DFT (PBEsol) predicts that Mg2Si2PSb3 [C2] (remark: doubtful) has a static εr of 14.6.

DFT (r2SCAN) gives Cd2Zr3O8 [#12] (ε_[001] = -2.4%, uniaxial) a static εr of 18.2.

DFT (r2SCAN) predicts that LaInSe3 [P21/m] has a static εr of 20.7.

DFT (r2SCAN) gives CsNaSe [#129] a static εr of 8.2.

DFT (PBEsol) predicts that NaK2Rb2F5 [#12] has a static εr of 9.4.

DFT (PBEsol) predicts that MgGeSb2O8 [#12] (remark: doubtful) has a static εr of 13.9.

DFT (r2SCAN) gives Cd2Be2S3Se [#38] (at 10 GPa) a static εr of 8.4.

SG4 gives Ca2MgCdO4 [#65] a static εr of 19.5.

DFT (r2SCAN) gives Al2Te5 [#87] a static εr of 19.2.

DFT (r2SCAN) gives Lu3Y2GaN6 [#187] (with the lattice vectors of Sc3Y2GaN6) a static εr of 22.4.

DFT (r2SCAN) gives YScIn2N4 [#12] ((001)-plane biaxial strain: -1.2%) a static εr of 44.6.

DFT (r2SCAN) predicts that delafossite AgAlO2 [R-3m] has a static εr of 10.0.